PBEsol on r2SCAN+rVV10 geometries run on a free-standing (011) film of 8 cation layers cut from non-polar orthorhombic (Pbcn) ZrO2, indexed on a 5.0 × 5.6 × 5.2 Å cell, with 3 H2O taken up on each face per 38 Å² cell (remark: not checked against measurements; the Pbcn crystal isn't quite a minimum) finished: energy relative to the bulk monoclinic (P21/c) phase and free H2O at 0 K = 98.1 meV per cation
RPBE//r2SCAN+rVV10 run on MoS2 (monolayer) after 1:2 replacement of sulfur by oxygen (2.9 S nm⁻² replaced), 1.40 nm² surface cell (remark: a rebuilt layer, which a real surface needn't reach; this coverage is unstable against its neighbours, or a lower structure was missed) finished: shift of the vacuum level from the unmodified surface (against the potential deep in the slab) = 0.26 eV
B2GP-PLYP-D3(BJ)//ωB97X-D3(BJ) run on dissociative electron ionisation of isolated PtI4 to PtI3⁺ + I + 2e⁻ (cation rearranged) (remark: not checked against measurements; a ground state's spin is unsure) finished: thermochemical threshold energy at 0 K = 10.10 eV
r2SCAN-D4//ωB97X-D3(BJ) run on SbF2⁺ formation from gas-phase SbF2Br (e⁻ + SbF2Br → SbF2⁺ + Br + 2e⁻) (remark: not checked against measurements) finished: thermochemical threshold energy at 0 K = 11.82 eV
PBEsol ΔSCF on r2SCAN+rVV10 geometries run on α-Al2O3 (0001) (hydroxylated, bridging OH: 15.3 nm⁻²), S atom (bonded to O of the surface; accepting 2 H bonds from O) of adsorbed atomic S, surface concentration Γ = 0.73 nm⁻² (remark: its lab check passed, but had no case like this; less sure, as electrons probably drifted into a level that the hole pulls down) finished: core-level S 2p3/2 binding energy (from the vacuum level of the adsorbate-free surface, calibrated to one measured line) = 166.27 eV
optB88-vdW//rev-vdW-DF2 run on the reaction SiH4* + Cl* → SiH3* + HCl* on Si-terminated PtSi(011) (axes b < a < c) (remark: the same calculation in rev-vdW-DF2 missed its lab check; a lower path, on which other bonds change too, may exist) finished: activation barrier from the separately adsorbed reactants = 1.54 eV
ωB97M-V//PBE0-D3(BJ) run on gas-phase reaction Ir(acac)(C4H6) → Ir(acac) + butadiene, C4H6: butadiene, acac: acetylacetonato (remark: not checked against measurements) finished: bond dissociation enthalpy at 298 K = 399.7 kJ/mol, Gibbs energy of reaction at 298 K and 1 bar = 342 kJ/mol, Gibbs energy of reaction at 500 K and 1 bar = 301 kJ/mol, Gibbs energy of reaction at 700 K and 1 bar = 261 kJ/mol
transition-state theory on rev-vdW-DF2//r2SCAN+rVV10 run on bare Mo(110), reaction Ru(tmm)(CO)3 → C7H5O3Ru* + H* (by C-H scission; Ru(tmm)(CO)3 = tricarbonyl(trimethylenemethane)ruthenium) at a full inhibitor layer of acetic acid (bound by AcOH → C2H3O* + O* + ½ H2; 3.9 per nm²), 1.54 nm² cell, gas at 10 Pa (remark: not checked against measurements; an unconfirmed saddle; assumes that the H is carried off; the inhibitors move aside, over an unknown barrier; with estimated vibrations) finished: log10 of the net rate per site in s⁻¹, ignoring competing reactions (150 °C) = -3.2, log10 of the net rate per site in s⁻¹, ignoring competing reactions (250 °C) = -3.2, log10 of the net rate per site in s⁻¹, ignoring competing reactions (350 °C) = -3.2
LAK on r2SCAN geometries run on a-InGaZnO4 model prepared by cooling at 3 K/ps, Ga atom (bonded to 5 O; 3.67 Å from the defect) at interstitial H (charge +1; as a hydroxyl; nearest metals Ga at 2.3 Å, Ga at 2.7 Å, In at 2.8 Å, Zn at 2.9 Å and In at 3.0 Å) (remark: such values missed their lab check; a learned potential made the glass; includes a lasting rearrangement of the glass) finished: quadrupole coupling C_Q of ⁷¹Ga = 14.4 MHz
optB88-vdW//rev-vdW-DF2 run on SiF3I(ads) on CoSi2(111) with Si termination (remark: the same calculation in rev-vdW-DF2 missed its lab check) finished: adsorption energy (negative if bound) = -0.42 eV, formation energy (against HF(g), SiH4(g), HI(g) and H2(g)) = -5.02 eV
a collision-limit estimate on ωB97M-V//PBE0-D3(BJ) with Lindemann falloff run on gas-phase reaction Al(iPr-amd)(CH3)2 → Al(CH3)2 + iPr-amd, iPr-amd: N,N'-diisopropylacetamidinate (remark: not checked against measurements) finished: log10 of an upper bound on the rate constant in s⁻¹ (300 °C, in 100 Pa of N2) = -26.8
r2SCAN+rVV10 run on amorphous Ga2O3, reaction Ga-O + H2O → Ga-OH + H-O of one molecule with one Ga-O bond, at one 1.84 Å bond picked as typical, with the attacked Ga bonded to 5 O, and the leaving O to 3 Ga at angles of 99° and 129° to the bond (remark: barely checked against measurements; a learned potential made the glass; other bonds change too; probably about 0.2 eV too low, to judge by coupled cluster on molecules; the search is unsure in glasses with a metal; includes the molecule's move from another atom, where it may react more easily; the attacked bond doesn't fully break) finished: activation barrier (from the molecule's lowest state beside the bond) = 1.86 eV
scalar-relativistic r2SCAN run on isolated system of one neutral silicon atom and one neutral technetium atom, different orbitals for different spins, lowest state found finished: expectation value of S² (0.2 Å apart) = 3.75, expectation value of S² (0.25 Å apart) = 3.75, expectation value of S² (0.3 Å apart) = 3.75, expectation value of S² (0.35 Å apart) = 3.75, expectation value of S² (0.4 Å apart) = 0.75, expectation value of S² (0.45 Å apart) = 0.75
ωB97M-V/SMD//B3LYP-D4 with 12 explicit outer waters run on [Sb(OH)6]- (solvent: water), oct., spin mult. 1 finished: mean total intrinsic atomic orbital charge on the outer waters = -0.33 e
HSE06 on r2SCAN geometries run on a-InGaO (In:Ga = 1:5), O atom (bonded to 2 In and 1 Ga; 2.81 Å from the defect) at an O vacancy holding one H (charge -1; as H on metal; the missing O was bonded to 1 In and 3 Ga; nearest metals Ga at 1.5 Å, Ga at 2.1 Å, Ga at 2.1 Å, In at 2.3 Å and In at 3.5 Å) (remark: such values missed their lab check; a learned potential made the glass; metals trap two of the electrons, and in HSE06 such forms are almost never as stable as charge +1) finished: quadrupole coupling C_Q of ¹⁷O = 5.13 MHz
rev-vdW-DF2 run on monoclinic CuF2 (P21/c) (remark: open d shells are described poorly without a U) finished: highest phonon frequency, without LO-TO splitting = 510 cm-1, zero-point energy = 0.047 eV/atom, vibrational entropy at 298 K per mole of formula units = 78.4 J/(mol K)